Calculated properties

Formula & Space group & Method & Result \\
\hline
PbZnO2 & Pmn21 & r2SCAN+rVV10 & ⟨q_Bader⟩(Pb) 1.23 e; ⟨q_Bader⟩(Zn) 1.27 e; ⟨q_Bader⟩(O) -1.25 e \\
Cu2FeO4 & I41/amd & r2SCAN+U & ⟨q_Bader⟩(Cu) 1.26 e; ⟨q_Bader⟩(Fe) 1.83 e; ⟨q_Bader⟩(O) -1.09 e \\
Ca2Ag3AsO6 & C2/m & r²SCAN & ⟨q_Bader⟩(Ag) 0.50 e; ⟨q_Bader⟩(Ca) 1.58 e; ⟨q_Bader⟩(As) 2.82 e; ⟨q_Bader⟩(O) -1.25 e \\
intermetallic MgPd3 & Fm-3m & r²SCAN & ⟨q_Bader⟩(Mg) 1.60 e; ⟨q_Bader⟩(Pd) -0.53 e \\
Sr5GeSb2 & Pnma & r2SCAN+rVV10 & ⟨q_Bader⟩(Sr) 1.33 e; ⟨q_Bader⟩(Ge) -2.44 e; ⟨q_Bader⟩(Sb) -2.10 e \\
LiWSbO6 & Pbcn & r²SCAN & ⟨q_Bader⟩(Li) 0.92 e; ⟨q_Bader⟩(W) 3.03 e; ⟨q_Bader⟩(Sb) 3.11 e; ⟨q_Bader⟩(O) -1.18 e \\
cobalt manganese niobium oxide Co3Mn3Nb2O16 & P1 & r2SCAN+U & ⟨q_Bader⟩(Co) 1.58 e; ⟨q_Bader⟩(Mn) 2.00 e; ⟨q_Bader⟩(Nb) 2.87 e; ⟨q_Bader⟩(O) -1.03 e \\
OsO4 & I-42m & r2SCAN+rVV10 & ⟨q_Bader⟩(Os) 2.84 e; ⟨q_Bader⟩(O) -0.71 e \\
Cu2SiS3 & Imm2 & r²SCAN & ⟨q_Bader⟩(Cu) 0.54 e; ⟨q_Bader⟩(Si) 2.52 e; ⟨q_Bader⟩(S) -1.20 e \\
barium niobium oxide Ba4Nb25O40 & P2/m & r²SCAN & ⟨q_Bader⟩(Ba) 1.63 e; ⟨q_Bader⟩(Nb) 1.78 e; ⟨q_Bader⟩(O) -1.28 e \\
zirconium osmium carbide Zr4Os2C & Fd-3m & r²SCAN & ⟨q_Bader⟩(Zr) 1.56 e; ⟨q_Bader⟩(Os) -2.06 e; ⟨q_Bader⟩(C) -2.13 e \\
rubidium silver bismuth fluoride RbAgBiF5 & C2/c & r²SCAN & ⟨q_Bader⟩(Rb) 0.92 e; ⟨q_Bader⟩(Ag) 0.76 e; ⟨q_Bader⟩(Bi) 2.24 e; ⟨q_Bader⟩(F) -0.78 e \\
C22H26F6N6O8PtS2 & P-1 & r2SCAN+rVV10 & ⟨q_Bader⟩(F) -0.68 e \\
InF3 & R-3c & r²SCAN & ⟨q_Bader⟩(In) 2.25 e; ⟨q_Bader⟩(F) -0.75 e \\
Cm2Ni2Cu & Immm & r²SCAN & average QTAIM charge on Cm 1.06 e; ⟨q_Bader⟩(Ni) -0.80 e; ⟨q_Bader⟩(Cu) -0.52 e \\
intermetallic Mg14InGa & P4/mmm & r²SCAN & ⟨q_Bader⟩(Mg) 0.50 e; ⟨q_Bader⟩(In) -3.65 e; ⟨q_Bader⟩(Ga) -3.31 e \\